DFT results

crystal & symmetry & functional & mean atomic volume [Å3/atom] \\
\hline
Y2RhGe & Amm2 & DFT (r2SCAN) & 22.2 \\
SmPdIn & P$\bar{6}$2m, No. 189 & DFT (r2SCAN) & 22.5 \\